| Formula | System | Theory | Remark | log₁₀ of the net reaction rate per surface site (s⁻¹) at 150 °C, side reactions ignored | log₁₀ of the net reaction rate per surface site (s⁻¹) at 250 °C, side reactions ignored | log₁₀ of the net reaction rate per surface site (s⁻¹) at 350 °C, side reactions ignored | log₁₀ of the net reaction rate per surface site (s⁻¹) at 450 °C, side reactions ignored |
|---|---|---|---|---|---|---|---|
| a-Si3N4 slab terminated by NH2 (4.3 nm⁻²) and NH (4.3 nm⁻²) | reaction N-H* + Ru(chd)(CO)3 → N-Ru(CO)3(chd·H)* (Ru(chd)(CO)3 = tricarbonyl(1,3-cyclohexadiene)ruthenium), cell footprint 1.16 nm², gas pressure set to 10 Pa | transition-state theory on HSE06-D3(BJ)//r2SCAN+rVV10 | r2SCAN+rVV10 missed its lab check on sticking probabilities; a lower path may exist; its edge-sharing tetrahedra may be unusually reactive; one patch of a glass that a learned potential made; the product can fall back, so it assumes a further step that takes 1 s; the slab has a lower form; with estimated vibrations | -19.5 | -18.3 | -17.6 | -17.0 |